Simulation summary

DFT-PBEsol predicts that tetragonal Li₂KICl₂ (space group No. 121) has an elastic constant C11 of 19.14 GPa, an elastic constant C12 of 21.26 GPa, an elastic constant C13 of 14.96 GPa, an elastic constant C33 of 27.19 GPa and an elastic constant C44 of 0.42 GPa.

SevenNet-0 (machine-learned potential) gives rhombohedral Ni₇Co (space group No. 166) (remark: doubtful: the cell is unstable against strain in DFT) an elastic constant C11 of 324.4 GPa, an elastic constant C12 of 150.5 GPa, an elastic constant C13 of 92.23 GPa, an elastic constant C33 of 373.7 GPa and an elastic constant C44 of 29.19 GPa.

SevenNet-l3i5 (machine-learned potential) predicts that tetragonal terbium oxysulfide (Tb₂O₂S) (space group No. 139) has an elastic constant C11 of 192.1 GPa, an elastic constant C12 of 49.01 GPa, an elastic constant C13 of 33.73 GPa, an elastic constant C33 of 148.2 GPa and an elastic constant C44 of -12.53 GPa.

PET-OMat-S (machine-learned potential) gives tetragonal CsRb₂ReO₄ (space group No. 82) an elastic constant C11 of 54.38 GPa, an elastic constant C12 of 17.06 GPa, an elastic constant C13 of 21.69 GPa, an elastic constant C33 of 25.60 GPa and an elastic constant C44 of 9.79 GPa.